Compound & Symmetry & System & Method & Energy of formation [eV per atom] \\
\hline
Eu2Co3RuP4 & C222, No. 21 & - & r2SCAN & -0.94 \\
K3Sb2Cl9 & P321, No. 150 & - & r2SCAN+rVV10 & -1.60 \\
MoAl5B2C2 & P-6m2 & no spin & r2SCAN & -0.04 \\
NaAgF4 & I4/mcm, No. 140 & - & PBE & -1.71 \\
GdIr2Si & Cmcm, No. 63 & - & r2SCAN & -1.08 \\
BaBeO2 & Cmce & - & r2SCAN & -2.92 \\
YRu2PtSi2 & Imma, No. 74 & - & r2SCAN & -0.92 \\
K2MnV2O7 & R-3m & - & r2SCAN+U & -2.36 \\
AgPa(BO3)2 & R-3 & - & r2SCANh & -2.65 \\
Si2O(BO3)2 & Cc, No. 9 & - & r2SCAN & -2.75 \\
LiBa(BF4)F2 & P2_1, No. 4 & - & PBE & -3.23 \\
Ba3Ir2O9 & R-3m, No. 166 & - & PBE & -1.69 \\
Sr5V2P2O6 & P6_3/mmc, No. 194 & - & r2SCAN+U & -2.26 \\
Ag4Fe2Cr2O11 & P321, No. 150 & - & r2SCAN+rVV10 & -1.20 \\
Y5Fe2O12 & C2/m & - & r2SCAN+U & -3.06 \\
LiGaMo2O8 & P-1, No. 2 & - & r2SCAN & -2.15 \\